Calculated properties

## amorphous InGaZnO4 of low density (5.24 g/cm³), In atom (bonded to 5 O; 2.76 Å from the defect) at interstitial H (charge +1; as a hydroxyl; nearest metals In at 2.8 Å, Zn at 2.9 Å, In at 3.0 Å, Zn at 3.0 Å and In at 3.1 Å)
r2SCAN results
remark: not checked against measurements; a learned potential made the glass; includes a lasting rearrangement of the glass; without the cell's charged background, about 0.2 eV higher per unit of positive charge; with the core hole its sign may differ
initial-state chemical shift of the In 1s binding energy from its mean in the defect-free film: -0.63 eV
defect-induced initial-state shift in the In 1s binding energy of the same atom: -0.15 eV